A metal with a share of the trapped electrons at an O vacancy holding one H (charge -1; with two electrons trapped on metals) in amorphous InGaZnO4 of low density (4.75 g/cm³) was studied in HSE06 ΔSCF on r2SCAN geometries (remark: not checked against measurements; a learned potential made the glass; without the cell's charged background, about 0.2 eV higher per unit of positive charge; some sites may ionize in a larger cell; most sites are probably less stable than at charge +1), where its Zn 2p binding energy minus its mean value in the defect-free film (averaged over 4 Zn sites) equals -0.29 eV, its lower end of the range of Zn 2p binding-energy shifts ΔEb at 4 Zn sites (zero at the Zn mean of the film without defects) equals -0.98 eV and its Zn 2p core-level binding energy shift relative to the Zn average in the defect-free film (maximum over 4 sites where the atom is Zn) equals 0.41 eV.